Calculated properties

Compound & Case & Method & Remark & Cell spin magnetic moment [μ_B] & Largest atomic spin magnetic moment [μ_B] \\
\hline
cubic zinc sulfide & boron replacing zinc, substitution level 1/27 & PBEsol & doubtful & 0.247 & 0.029 \\